Computed values

Task: estimate the r2SCAN+rVV10 with HSE06 band edges result for Zn-site Ti in tetragonal ordered Mg0.5Zn0.5Se (P-4m2, tetragonal) (an ordered alloy) (remark: such peaks were too low in GaN; this method missed its lab check on levels).
Answer: peak emission energy Eem for hole capture at charge 0 (if radiative) 1.45 eV

Task: estimate the r2SCAN with HSE06 band edges result for Sn on As's site in Al8SbAs7 (F-43m) (an ordered alloy, on the 24g site with 4 Al neighbours at a mean 2.47 Å) (remark: such peaks were too low in GaN; this method missed its lab check on levels).
Answer: peak emission energy Eem for hole capture at charge -1 (if radiative) 0.68 eV